[r2SCAN meta-GGA] Ru (P6₃/mmc, hexagonal), Na diffusion via vacancies, substituting for Ru, as a complex with a vacant Ru site: QTAIM charge of Na in the ground-state configuration = 0.73 e, magnetic moment of Na in the lowest-energy state = 0.0 Bohr magnetons, defect-induced volume change upon relaxation, lowest-energy state = -0.6 Å³, closest Na-Ru contact in the lowest-energy structure = 2.63 angstrom
[r²SCAN+rVV10] Na single atom on freestanding graphene with a V_6 hole (one C6 ring removed) edged by 6 substitutional N atoms, at its final position after adsorption: electrons lost by Na according to Bader charge analysis = 0.92 e, Hirshfeld-partitioned spin magnetization on Na = 0.00 Bohr magnetons, total magnetic moment = 0 Bohr magnetons, shortest Na–N interatomic distance = 2.81 angstrom
[r2SCAN meta-GGA] TaSi₂ (P6₂22, hexagonal), Na diffusion via vacancies, substituting for Si, as a complex with a vacant Si site: net Bader charge of the Na atom in the transition state = 0.71 e, m_Na at the TS = 0.0 Bohr magnetons, transition-state relaxation volume = 8.7 Å³, d_min(Na-Si) at the TS = 2.60 angstrom, d_min(Na-Ta) at the TS = 2.68 angstrom
[r2SCAN meta-GGA] interstitial Na in organosilicate glass (SiCOH) with CH₂ making up a quarter of the inter-silicon bridges, net charge 0, mean of per-cell minimum-energy sites (remark: the glass is a bond-switching model; charge or spin leaves the guest in some cells): electrons lost by Na according to Bader charge analysis = 0.60 e, total magnetic moment = 1 Bohr magnetons
[r2SCAN meta-GGA] an extra Na atom in amorphous ZnSnO3, charge +1, mean over cells' lowest sites (remark: a learned potential made the glass): electrons lost by Na according to Bader charge analysis = 0.87 e, total magnetic moment = 0 Bohr magnetons
[r2SCAN meta-GGA] Na on Ti's site in amorphous TiN, mean over sites (remark: a learned potential made the glass): electrons lost by Na according to Bader charge analysis = 0.82 e, atoms-in-molecules (AIM) volume of Na = 7.0 Å³, Na magnetic moment = 0.0 Bohr magnetons, d_min(Na–X), X = any neighbouring atom = 2.19 angstrom
[r²SCAN+rVV10] one sodium atom on an unsupported 1H-phase WS₂ monolayer with one sulfur vacancy on the upper side, adsorption from the upper side, relaxed: electrons lost by Na according to Bader charge analysis = 0.89 e, Hirshfeld-partitioned spin magnetization on Na = 0.01 Bohr magnetons, total magnetic moment = 1 Bohr magnetons, shortest Na–W interatomic distance = 3.29 angstrom
[r2SCAN meta-GGA] an extra Na atom in amorphous SiBCN with 8% H, charge +1, mean over cells' lowest sites (remark: the glass is a bond-switching model; the guest binds to a flaw of the glass in some cells): electrons lost by Na according to Bader charge analysis = 0.89 e, total magnetic moment = 0 Bohr magnetons
[r2SCAN meta-GGA] wurtzite ZnO (P63mc), Na on Zn's site next to Si on Zn's site, charge +1, atom: Na with 4 O at 2.16 to 2.26 Å, part of the defect: QTAIM atomic charge of Na in the ground state = 0.85 e
[r2SCAN meta-GGA] additional sodium atom in the amorphous MgAl₂O₄ matrix, charge q = +1, average of all cells (remark: a learned potential made the glass): Bader charge of Na at the transition state of migration = 0.84 e, saddle-point net spin moment for migration = 0 Bohr magnetons, nearest-neighbour distance of Na at the migration saddle point = 2.07 angstrom, strain energy of the amorphous host at the migration saddle point = 1.81 eV
[r²SCAN+rVV10] single sodium adatom on suspended monolayer InSe without defects, at its final position after adsorption: electrons lost by Na according to Bader charge analysis = 0.88 e, shortest Na–Se interatomic distance = 2.90 angstrom
[r2SCAN meta-GGA] TiN (Fm3̄m, cubic), Na_{Ti} defect: QTAIM atomic charge q(Na) = 0.81 e, local magnetic moment on Na = 0.0 Bohr magnetons, relaxation volume ΔV_rel = 1.9 Å³, d_min(Na-N) = 2.21 angstrom